First-principles data

formula  system  functional  remark  result
Al-terminated Al3Ta(110) with Cl at the transition state for inward diffusion  1.4 Cl atoms/nm², between its most stable site on the surface and that 2.15 to 5 Å deep  rev-vdW-DF2  the saddle leads to a state with a displaced host atom  largest shift in a host atom's position 1.29 Å; host-lattice strain energy 3.71 eV
interstitial C atom beneath the ScSi(010) surface with Sc termination  axes c < a < b, 1.7 C atoms/nm², most stable site up to 2.15 Å deep  rev-vdW-DF2  a host atom moved far off its site  largest shift in a host atom's position 1.46 Å; host-lattice strain energy 1.54 eV
interstitially dissolved O in the subsurface region of CoSi(100) terminated by Co and Si  the most weakly bound atom of an adsorbed layer of 5.1 O atoms/nm² (4 per cell), with the others left on the surface, most stable site up to 2.15 Å deep  rev-vdW-DF2  -  greatest distance moved by a host atom under the combined influence of the cell's O atoms 1.08 Å; host deformation energy E_def (per cell, all O atoms combined) 2.77 eV
interstitially dissolved S in the subsurface region of CoSi2(110) terminated by Co and Si  1.2 S atoms/nm², most stable site up to 2.15 Å deep  rev-vdW-DF2  metastable, as a structure with a displaced host atom lies over 1 eV lower  largest shift in a host atom's position 0.60 Å; host-lattice strain energy 1.95 eV
transition state for diffusion of F into the Si-terminated tetragonal MoSi2(112) surface  the most weakly bound atom of an adsorbed layer of 4.8 F atoms/nm² (4 per cell), with the others left on the surface, between its most stable site on the surface and that up to 2.15 Å deep  rev-vdW-DF2  the highest saddle may be that of a move along the surface; the saddle leads to a state with a displaced host atom  greatest distance moved by a host atom under the combined influence of the cell's F atoms 2.80 Å; host deformation energy E_def (per cell, all F atoms combined) 3.46 eV
transition state for B diffusion into Rh(100)  1.7 B atoms/nm², between its most stable site on the surface and that up to 2.15 Å deep  rev-vdW-DF2  -  largest shift in a host atom's position 1.23 Å; host-lattice strain energy 1.69 eV
oxygen atom adsorbed on the Si termination of Mo3Si(110)  the most weakly bound atom of an adsorbed layer of 10.3 O atoms/nm² (7 per cell), with the others left on the surface, most stable site  rev-vdW-DF2  -  greatest distance moved by a host atom under the combined influence of the cell's O atoms 0.24 Å; host deformation energy E_def (per cell, all O atoms combined) 0.99 eV
the transition state for diffusion of O into the Pt(111) surface  the most weakly bound atom of an adsorbed layer of 10.6 O atoms/nm² (5 per cell), with the others left on the surface, between its most stable site on the surface and that up to 2.15 Å deep  rev-vdW-DF2  the layer reconstructs the surface, and other reconstructions may be lower  greatest distance moved by a host atom under the combined influence of the cell's O atoms 1.62 Å; host deformation energy E_def (per cell, all O atoms combined) 5.17 eV
interstitially dissolved N in the subsurface region of NiSi(010) terminated by Ni and Si  axes b < a < c, the most weakly bound atom of an adsorbed layer of 10.4 N atoms/nm² (6 per cell), with the others left on the surface, most stable site up to 2.15 Å deep  rev-vdW-DF2  a host atom moved far off its site; metastable, as a structure with a displaced host atom lies lower  greatest distance moved by a host atom under the combined influence of the cell's N atoms 1.31 Å; host deformation energy E_def (per cell, all N atoms combined) 4.62 eV
atomic H on the Mo(111) surface  the most weakly bound atom of an adsorbed layer of 15.5 H atoms/nm² (8 per cell), with the others left on the surface, most stable site  rev-vdW-DF2  -  greatest distance moved by a host atom under the combined influence of the cell's H atoms 0.16 Å; host deformation energy E_def (per cell, all H atoms combined) 0.50 eV
interstitial boron in the subsurface region of TiN(100)  1.4 B atoms/nm², most stable site up to 2.15 Å deep  rev-vdW-DF2  -  largest shift in a host atom's position 1.19 Å; host-lattice strain energy 4.63 eV
Si-terminated ZrSi2(021) with N at the transition state for inward diffusion  axes c < a < b, the most weakly bound atom of an adsorbed layer of 9.8 N atoms/nm² (6 per cell), with the others left on the surface, between its most stable site on the surface and that up to 2.58 Å deep  rev-vdW-DF2  the layer reconstructs the surface, and other reconstructions may be lower  greatest distance moved by a host atom under the combined influence of the cell's N atoms 1.18 Å; host deformation energy E_def (per cell, all N atoms combined) 5.31 eV
sulfur atom adsorbed on the Si/Ti termination of Ti5Si3(0001)  2.1 S atoms/nm², most stable site  rev-vdW-DF2  -  largest shift in a host atom's position 0.16 Å; host-lattice strain energy 0.26 eV